Calculated properties

| Compound | Symmetry | Functional | Result |
|---|---|---|---|
| orthorhombic BiBr2F | No. 71 | r²SCAN with spin–orbit coupling | valence-band spin splitting Δ_v 0.00 meV; valence-band spin-splitting coefficient α 0.00 eV Å; conduction-band spin splitting 0.00 meV; conduction-band spin-splitting constant α 0.00 eV Å |
| monoclinic F8GePb2 | No. 12 | r²SCAN with spin–orbit coupling | valence-band spin splitting Δ_v 0.00 meV; valence-band spin-splitting coefficient α 0.00 eV Å; conduction-band spin splitting 0.00 meV; conduction-band spin-splitting constant α 0.00 eV Å |
| triclinic H9NSi3 | No. 2 | r²SCAN with spin–orbit coupling | valence-band spin splitting Δ_v 0.00 meV; valence-band spin-splitting coefficient α 0.00 eV Å; conduction-band spin splitting 0.00 meV; conduction-band spin-splitting constant α 0.00 eV Å |
| Li2SrSiSe4 | I-42m | r²SCAN with spin–orbit coupling | valence-band spin splitting Δ_v 2 meV; valence-band spin-splitting coefficient α 0.10 eV Å; conduction-band spin splitting 0.00 meV |
| monoclinic BaO7Si2Ti | No. 5 | r²SCAN with spin–orbit coupling | valence-band spin splitting Δ_v 3 meV; conduction-band spin splitting 0.00 meV |
| rhombohedral K3O8PbTl3 | No. 166 | r²SCAN with spin–orbit coupling | valence-band spin splitting Δ_v 0.00 meV; valence-band spin-splitting coefficient α 0.00 eV Å; conduction-band spin splitting 0.00 meV; conduction-band spin-splitting constant α 0.00 eV Å |
| NaInTe | Cmcm | r²SCAN with spin–orbit coupling | valence-band spin splitting Δ_v 0.00 meV; valence-band spin-splitting coefficient α 0.00 eV Å; conduction-band spin splitting 0.00 meV; conduction-band spin-splitting constant α 0.00 eV Å |
| La2OS2 | Ibam | r²SCAN with spin–orbit coupling | valence-band spin splitting Δ_v 0.00 meV; valence-band spin-splitting coefficient α 0.00 eV Å; conduction-band spin splitting 0.00 meV; conduction-band spin-splitting constant α 0.00 eV Å |
| monoclinic C12H12NO2P | No. 4 | r²SCAN with spin–orbit coupling | valence-band spin splitting Δ_v 2 meV; conduction-band spin splitting 0.00 meV |
| tetragonal Ba2F2Se | No. 139 | r²SCAN with spin–orbit coupling | valence-band spin splitting Δ_v 0.00 meV; valence-band spin-splitting coefficient α 0.00 eV Å; conduction-band spin splitting 0.00 meV; conduction-band spin-splitting constant α 0.00 eV Å |
| triclinic Al3Ca2FO6 | No. 2 | r²SCAN with spin–orbit coupling | valence-band spin splitting Δ_v 0.00 meV; valence-band spin-splitting coefficient α 0.00 eV Å; conduction-band spin splitting 0.00 meV; conduction-band spin-splitting constant α 0.00 eV Å |
| orthorhombic F4Mg10O14Si3 | No. 58 | r²SCAN with spin–orbit coupling | valence-band spin splitting Δ_v 0.00 meV; valence-band spin-splitting coefficient α 0.00 eV Å; conduction-band spin splitting 0.00 meV; conduction-band spin-splitting constant α 0.00 eV Å |
| monoclinic CdLa2O4 | No. 12 | r²SCAN with spin–orbit coupling | valence-band spin splitting Δ_v 0.00 meV; valence-band spin-splitting coefficient α 0.00 eV Å; conduction-band spin splitting 0.00 meV; conduction-band spin-splitting constant α 0.00 eV Å |
| monoclinic BrHRb2S | No. 11 | r²SCAN with spin–orbit coupling | valence-band spin splitting Δ_v 0.00 meV; valence-band spin-splitting coefficient α 0.00 eV Å; conduction-band spin splitting 0.00 meV; conduction-band spin-splitting constant α 0.00 eV Å |
| monoclinic AlCeRbS4 | No. 11 | r²SCAN with spin–orbit coupling | valence-band spin splitting Δ_v 0.00 meV; valence-band spin-splitting coefficient α 0.00 eV Å; conduction-band spin splitting 0.00 meV; conduction-band spin-splitting constant α 0.00 eV Å |
| tetragonal InO3P | No. 114 | r²SCAN with spin–orbit coupling | valence-band spin splitting Δ_v 0.00 meV; conduction-band spin splitting 9 meV |
| rhombohedral Cs3F8KRb4 | No. 166 | r²SCAN with spin–orbit coupling | valence-band spin splitting Δ_v 0.00 meV; valence-band spin-splitting coefficient α 0.00 eV Å; conduction-band spin splitting 0.00 meV; conduction-band spin-splitting constant α 0.00 eV Å |
| Ca6N3Br2F | P-3m1 | r²SCAN with spin–orbit coupling | valence-band spin splitting Δ_v 0.00 meV; valence-band spin-splitting coefficient α 0.00 eV Å; conduction-band spin splitting 0.00 meV; conduction-band spin-splitting constant α 0.00 eV Å |
| tetragonal Nb3O10Pb2Rb | No. 123 | r²SCAN with spin–orbit coupling | valence-band spin splitting Δ_v 0.00 meV; valence-band spin-splitting coefficient α 0.00 eV Å; conduction-band spin splitting 0.00 meV; conduction-band spin-splitting constant α 0.00 eV Å |
| orthorhombic CClNPbS | No. 62 | r²SCAN with spin–orbit coupling | valence-band spin splitting Δ_v 0.00 meV; valence-band spin-splitting coefficient α 0.00 eV Å; conduction-band spin splitting 0.00 meV; conduction-band spin-splitting constant α 0.00 eV Å |
| C14H18BrNO4S | P21 | r²SCAN with spin–orbit coupling | valence-band spin splitting Δ_v 14 meV; valence-band spin-splitting coefficient α 0.10 eV Å; conduction-band spin splitting 0.00 meV |
| cubic AuBa2Bi | No. 225 | r²SCAN with spin–orbit coupling | valence-band spin splitting Δ_v 0.00 meV; valence-band spin-splitting coefficient α 0.00 eV Å; conduction-band spin splitting 0.00 meV; conduction-band spin-splitting constant α 0.00 eV Å |
| monoclinic C5H12ClGaO | No. 14 | r²SCAN with spin–orbit coupling | valence-band spin splitting Δ_v 0.00 meV; valence-band spin-splitting coefficient α 0.00 eV Å; conduction-band spin splitting 0.00 meV; conduction-band spin-splitting constant α 0.00 eV Å |
| CsMgH3 | R-3m | r²SCAN with spin–orbit coupling | valence-band spin splitting Δ_v 0.00 meV; valence-band spin-splitting coefficient α 0.00 eV Å; conduction-band spin splitting 0.00 meV; conduction-band spin-splitting constant α 0.00 eV Å |